Computed values

At the HSE06 level, an iodine substitutional on silicon in β-MoSi₂ (remark: this charge state isn't settled) shows a closest iodine–molybdenum distance, charge state -1 of 2.60 Å, an off-center distance of the I dopant, charge state -1 of 0.18 Å, a closest iodine–silicon distance, charge state -3 of 2.57 Å and an off-center distance of the I dopant, charge state -3 of 0.33 Å.